According to MS0, Fe substituting for Ge in β-Ge3N4 (P63/m) (1 in 18) (remark: doubtful: it includes the strain energy of another functional's geometry) has a substitution energy of 2.34 eV.

At the PBEsol level, a Ge-on-Si substitution (GeSi) (next to 1 Ir, 4 Ni and 4 Pd) in IrPdNi2Si2 (P4mm) (1 of 8 replaced) shows a substitution energy of 0.81 eV.

According to r2SCAN+rVV10, a Pb-on-Na substitution (PbNa) (site 1 of 2) in Na2InRhO4 (P2/m) (1 of 8 replaced) has a substitution energy of 3.47 eV.

At the LDA level, As substituting for Se in BSeS (P-1) (1 in 12) (remark: doubtful: it includes the strain energy of another functional's geometry) shows a substitution energy of 1.06 eV.

At the r2SCAN level, an O-on-N substitution (ON) in AcZn2PN4 (I-42m) (1 of 16 replaced) shows a substitution energy of -1.16 eV.

According to SevenNet-l3i5+D3(BJ) (machine-learned potential), a Sc-on-Ti substitution (ScTi) (site 3 of 3) in PbTi3O7 (P2_1/m) (1 of 12 replaced) has a substitution energy of 0.03 eV.

According to HSE06, a Hg-on-Ag substitution (HgAg) in Mg3La4Ag (P4/mmm) (1 of 4 replaced) has a substitution energy of -0.60 eV.

At the PBEsol level, Fe substituting for Ge in A15 Nb3Ge (Pm-3n) (1 in 8) shows a substitution energy of 1.14 eV.

At the PET-MAD-S 1.6 (machine-learned potential) level, an Al-on-Zn substitution (AlZn) in MgPd9Zn2 (P4/mmm) (1 of 8 replaced) shows a substitution energy of -1.05 eV.

According to PBEsol, a Sb-on-Si substitution (SbSi) (site 3 of 9) in ordered Sn0.25Si0.75 (P3m1) (1 of 27 replaced) has a substitution energy of 0.59 eV.

According to rev-vdW-DF2, a Ge-on-Sn substitution (GeSn) in cubic antiperovskite Sr3SnO (1 of 7 replaced) (remark: doubtful: it includes the strain energy of another functional's geometry) has a substitution energy of 0.40 eV.

At the r2SCAN level, an O-on-F substitution (OF) in Rb2PbZnF6 (Fm-3m) (1 of 24 replaced) shows a substitution energy of 3.51 eV.

According to HSE06, an In-on-Mg substitution (InMg) in CaMgP (I4/mmm) (1 of 10 replaced) (remark: doubtful: it includes the strain energy of another functional's geometry) has a substitution energy of 0.86 eV.

According to PET-OMat-S (machine-learned potential), a Li-on-Cu substitution (LiCu) in Sr2Cu2Zn (C2/m) (1 of 14 replaced) has a substitution energy of 0.10 eV.

At the PET-MAD-S 1.6 (machine-learned potential) level, a Ta-on-Hf substitution (TaHf) in K2HfTeO6 (Fm-3m) (1 of 4 replaced) shows a substitution energy of 1.53 eV.

At the PET-OMat-S (machine-learned potential) level, a Hf-on-Ti substitution (HfTi) in Ti2GeO6 (P4_2/mnm) (1 of 8 replaced) shows a substitution energy of -1.29 eV.

At the MACE-MPA-0 (machine-learned potential) level, Mo substituting for Pd in TaPd (P4/nmm) (1 in 16) shows a substitution energy of 1.34 eV.

According to PET-MAD-S 1.6 (machine-learned potential), a Cu-on-In substitution (CuIn) in Bi2Te3-type In2Te3 (1 of 14 replaced) (remark: doubtful: it includes the strain energy of another functional's geometry) has a substitution energy of 1.77 eV.

At the AM05 level, a Ti-on-Si substitution (TiSi) in β-MoSi2 (P6_222) (1 of 18 replaced) (remark: doubtful: it includes the strain energy of another functional's geometry) shows a substitution energy of 0.82 eV.

At the HSE06 level, an As-on-Ag substitution (AsAg) in chalcopyrite AgAlTe2 (1 of 8 replaced) shows a substitution energy of 2.24 eV.

According to r2SCAN+rVV10, a Se-on-P substitution (SeP) in SrFe2P4 (I4/mmm) (1 of 16 replaced) has a substitution energy of 0.88 eV.

According to vdW-DF2, a S-on-Te substitution (STe) in Cu2HgSiSe2Te2 (C2) (1 of 8 replaced) (remark: doubtful: it includes the strain energy of another functional's geometry) has a substitution energy of -0.65 eV.

At the BEEF-vdW level, a Cd-on-La substitution (CdLa) in T′-La2CuO4 (I4/mmm) (1 of 10 replaced) (remark: doubtful: it includes the strain energy of another functional's geometry) shows a substitution energy of 8.25 eV.

According to r2SCAN+D3(BJ), a Cl-on-S substitution (ClS) (site 3 of 4) in ordered SnS1.6Se0.4 (P-3m1) (1 of 24 replaced) (remark: doubtful) has a substitution energy of -0.04 eV.

At the r2SCAN level, a Si-on-Ga substitution (SiGa) in Cu2InGaTe4 (I-42m) (1 of 4 replaced) shows a substitution energy of 1.74 eV.

At the PBEsol level, Cl substituting for O (next to 2 Ir) in Y2Ir2O7 (Fd-3m) (1 in 28) shows a substitution energy of 2.69 eV.

According to PBEsol, a Ba-on-Cs substitution (BaCs) (18-fold site) in Cs2PdBi2 (C2/c) (1 of 12 replaced) has a substitution energy of -0.53 eV.

At the rev-vdW-DF2 level, a Nb-on-Si substitution (NbSi) in α-Ti3C2Si (1 of 8 replaced) (remark: doubtful: it includes the strain energy of another functional's geometry) shows a substitution energy of 2.13 eV.

At the r2SCAN+rVV10 level, a Pb-on-Bi substitution (PbBi) (site 1 of 2) in SiBi4Te7 (P-3m1) (1 of 16 replaced) shows a substitution energy of -0.05 eV.

At the PBEsol level, Cl substituting for S (site 2 of 2) in Y4AgSeS2 (P2/m) (1 in 8) shows a substitution energy of 1.66 eV.

According to r2SCAN, a Ba-on-K substitution (BaK) (next to 3 Bi and 6 K) in RbK2Bi (P-6m2) (1 of 12 replaced) (remark: doubtful) has a substitution energy of -0.38 eV.

According to r2SCAN+SOC, an Y-on-La substitution (YLa) in LaPdSi (P2_13) (1 of 8 replaced) (remark: doubtful: it includes the strain energy of another functional's geometry) has a substitution energy of 0.12 eV.